At the SevenNet-l3i5 (machine-learned potential) level, Ga_{In}⁰ (site 4 of 7) in monoclinic Ga1 In7 P7 Sb1 (space group Cm) (pure-element reservoirs, 32-atom supercell) shows an E_f of -0.43 eV.
According to HSE06 hybrid DFT, Ca_{Mg}⁰ in orthorhombic BaCaMgTe₃ (barium calcium magnesium telluride) (space group Cmcm) (pure-element reservoirs, 36-atom supercell) has an E_f of -0.56 eV.
At the r²SCAN+SOC level, V_{Al}⁰ (next to 8 Al, 2 Mo and 2 Ti) in orthorhombic TiWMoAl₉ intermetallic (space group Fmm2) (pure-element reservoirs, 36-atom supercell) (remark: doubtful: it includes the strain energy of another functional's geometry) shows an E_f of 1.44 eV.
At the HSE06 hybrid DFT level, a neutral As-on-Pt antisite in PtSbAs (space group P213) (48-atom cell, from the pure elements) (remark: doubtful: it includes the strain energy of another functional's geometry) shows an E_f of 3.10 eV.
According to PET-OMAD-S (machine-learned potential), V_{Bi}⁰ (next to 3 Ca and 4 Zn) in triclinic Ca₂Zn₂Bi₃ intermetallic (space group P-1) (pure-element reservoirs, 28-atom supercell) has an E_f of 1.33 eV.
According to SevenNet-l3i5 (machine-learned potential), a neutral Zr-on-Ge antisite in ZrGe2Si3N8 (space group Imm2) (28-atom cell, from the pure elements) has an E_f of -2.66 eV.
According to HSE06 hybrid DFT, V_{N}⁰ (site 7 of 7) in monoclinic YSc₅InN₇ (yttrium scandium indium nitride) (space group Cm) (pure-element reservoirs, 28-atom supercell) (remark: doubtful: it includes the strain energy of another functional's geometry) has an E_f of 4.09 eV.
At the PET-OMat-S (machine-learned potential) level, Rh_{Al}⁰ in rhombohedral Ca₂Rh₃Al intermetallic (space group R-3m) (pure-element reservoirs, 24-atom supercell) shows an E_f of 1.26 eV.
According to PET-MAD-S 1.6 (machine-learned potential), V_{Ge}⁰ (next to 3 Ge, 3 Nb, 2 Si and 2 Ti) in monoclinic Ge3 Nb1 Si1 Ti1 (space group C2) (pure-element reservoirs, 36-atom supercell) has an E_f of 1.31 eV.
At the WC level, Hg_{Mg}⁰ in monoclinic Hg2 Mg1 S1 Te2 (space group Cm) (pure-element reservoirs, 36-atom supercell) (remark: doubtful: it includes the strain energy of another functional's geometry) shows an E_f of 1.69 eV.
According to AM05, S_{Pb}⁰ (site 3 of 4) in orthorhombic Pb₄Sn₃S₇ (lead tin sulfide) (space group Imm2) (pure-element reservoirs, 28-atom supercell) (remark: doubtful: it includes the strain energy of another functional's geometry) has an E_f of 2.68 eV.
According to r2SCAN meta-GGA, V_{Cd}⁰ (site 1 of 2) in rhombohedral MgCd₂Zn₂Se₅ (magnesium cadmium zinc selenide) (space group R3m) (pure-element reservoirs, 40-atom supercell) has an E_f of 3.62 eV.
According to HSE06 hybrid DFT, V_{Ga}⁰ (site 2 of 4) in orthorhombic InGa₄AlP₆ (indium gallium aluminum phosphide) (space group Pmm2) (pure-element reservoirs, 24-atom supercell) (remark: doubtful: it includes the strain energy of another functional's geometry) has an E_f of 5.30 eV.
At the PET-MAD-S 1.6 (machine-learned potential) level, Cl_{At}⁰ in tetragonal At2 Cl2 Cs2 Pb1 (space group I4/mmm) (pure-element reservoirs, 35-atom supercell) shows an E_f of -0.92 eV.
At the PET-OMat-S (machine-learned potential) level, V_{Zn}⁰ (next to 3 S and 1 Te) in trigonal Hg1 S1 Te3 Zn3 (space group P3m1) (pure-element reservoirs, 32-atom supercell) shows an E_f of 1.61 eV.
At the PET-OMAD-S (machine-learned potential) level, Hᵢ⁰ in monoclinic Ba4 Br1 I1 Se2 (space group P2/m) (pure-element reservoirs, 32-atom supercell) shows an E_f of -0.51 eV.
According to r²SCAN+SOC, Teᵢ⁰ in tetragonal AgAl₂Te₄ (silver aluminum telluride) (space group P-42m) (pure-element reservoirs, 28-atom supercell) (remark: doubtful: it includes the strain energy of another functional's geometry) has an E_f of 0.87 eV.
According to PET-OMat-S (machine-learned potential), V_{Pd}⁰ (site 2 of 4) in tetragonal Cr₂Pd₉Sb (chromium palladium antimonide) (space group P4/mmm) (pure-element reservoirs, 24-atom supercell) has an E_f of 1.62 eV.
According to PET-OMat-S (machine-learned potential), V_{Zn}⁰ in tetragonal YSc₂Zn intermetallic (space group P4/mmm) (pure-element reservoirs, 32-atom supercell) has an E_f of 1.58 eV.
According to r²SCAN-L, V_{Pt}⁰ (5-fold site) in tetragonal Ca₂TaPt₃Ge₄ (calcium tantalum platinum germanide) (space group P-4m2) (pure-element reservoirs, 30-atom supercell) (remark: doubtful: it includes the strain energy of another functional's geometry) has an E_f of 1.43 eV.
At the optB86b-vdW level, Kᵢ⁰ in rhombohedral KInO₂ (potassium indium oxide) (space group R-3m) (pure-element reservoirs, 28-atom supercell) (remark: doubtful: it includes the strain energy of another functional's geometry) shows an E_f of 4.38 eV.
According to HSE06 hybrid DFT, Cu_{Pt}⁰ (site 3 of 3) in monoclinic Pt₅Cu₇ intermetallic (space group C2/m) (supercell of 36 atoms, under platinum-rich conditions) (remark: doubtful: it includes the strain energy of another functional's geometry) has an E_f of 0.27 eV.
According to DFT-LDA, Ga_{In}⁰ (site 2 of 2) in tetragonal In₃Ga₃Al₂P₈ (indium gallium aluminum phosphide) (space group P-4) (pure-element reservoirs, 32-atom supercell) (remark: doubtful: it includes the strain energy of another functional's geometry) has an E_f of -0.17 eV.
According to HSE06 hybrid DFT, Ag_{Al}⁰ (next to 3 Ag and 9 Al) in monoclinic Ag₃Al₅ intermetallic (space group P2/m) (supercell of 32 atoms, under silver-rich conditions) (remark: doubtful: it includes the strain energy of another functional's geometry) has an E_f of 0.12 eV.
According to r²SCAN+SOC, a neutral B interstitial in CaPt3B (space group P-31m) (30-atom cell, from the pure elements) (remark: doubtful: it includes the strain energy of another functional's geometry) has an E_f of 0.36 eV.
At the DFT-LDA level, V_{C}⁰ in monoclinic C1 Ge1 Si8 (space group Cm) (pure-element reservoirs, 60-atom supercell) (remark: doubtful: it includes the strain energy of another functional's geometry) shows an E_f of 0.87 eV.
According to DFT (PBEsol), Cd_{Sn}⁰ (site 2 of 2) in triclinic CdSnSe₂ (cadmium tin selenide) (space group P-1) (pure-element reservoirs, 24-atom supercell) has an E_f of -0.09 eV.
At the N12 level, a neutral Mg vacancy (8-fold site) in Mg3VRh4 (space group P4/mmm) (32-atom cell, from the pure elements) (remark: doubtful: it includes the strain energy of another functional's geometry) shows an E_f of 3.39 eV.
According to r2SCAN meta-GGA, Cr_{Co}⁰ (site 4 of 4) in rhombohedral Hf₃CrCo₈ intermetallic (space group R3m) (pure-element reservoirs, 36-atom supercell) has an E_f of 0.88 eV.
According to DFT-LDA, V_{Ge}⁰ (4-fold site) in tetragonal SrRhGe₃ (strontium rhodium germanide) (space group I4mm) (pure-element reservoirs, 25-atom supercell) (remark: doubtful: it includes the strain energy of another functional's geometry) has an E_f of 2.10 eV.
According to DFT (PBEsol), V_{Cu}⁰ (site 1 of 3) in tetragonal CoNiCu₃Al₅ intermetallic (space group P4mm) (pure-element reservoirs, 40-atom supercell) has an E_f of 0.36 eV.
At the DFT (PBEsol) level, a neutral V-on-Zn antisite in V2ZnN (space group R-3m) (28-atom cell, from the pure elements) shows an E_f of 0.03 eV.